Compound; Space group; Functional; E_f [eV atom⁻¹]; observed
RaPtBr6; No. 166; DFT-HSE06; -1.16; -
B19 nitinol; -; optB88-vdW; -0.41; TiNi (phase not stated): formation enthalpy -67.8 kJ/mol
InGa6Sb7; I-4m2; PET-MAD-S 1.6 (machine-learned potential); -0.23; -
YAgGe; No. 186; MS-PBEl; -0.71; -
TaNb2W2Mo; Cmmm; MACE-MPA-0 (machine-learned potential); -0.07; -
Co8AgPd; No. 12; DFT-PBEsol; 0.15; -
MgCuF4; P21/c; DFT-HSE06; -2.77; -
RbBe2F5; No. 5; PET-MAD-S 1.6+D3(BJ) (machine-learned potential); -3.46; -
Li2Tl2STe3; No. 5; DFT-r2SCAN; -0.60; -
SbInF6; No. 148; PET-MAD-S 1.6+D3(BJ) (machine-learned potential); -2.58; -
In2PSb; No. 26; DFT-r2SCAN; -0.27; -
AuPd2Al4; Cmmm; optB88-vdW; -0.64; -